First-principles data

PbBi2O6 [P42/mnm] / r2SCAN / nearest neighbours (Pb–O): 2.19 Å / nearest neighbours (Bi–O): 2.21 Å